Simulation summary

## rhombohedral Ge2Se3 (R-3m), at a temperature of 300 K
r²SCAN+rVV10 results
frequency at 50% cumulative lattice thermal conductivity for 100 nm grains: 64 cm⁻¹
frequency at 90% cumulative lattice thermal conductivity for 100 nm grains: 124 cm⁻¹

## Na3TaF8 (C2/c)
r²SCAN results
mean force-constant self-term for Na: 54 N/m
mean force-constant self-term for Ta: 686 N/m
mean force-constant self-term for F: 143 N/m